Crystal, Space group, Functional, V/N [Å3/atom]
Ag5Al, "P2/m, monoclinic", EAM (force field), 16.9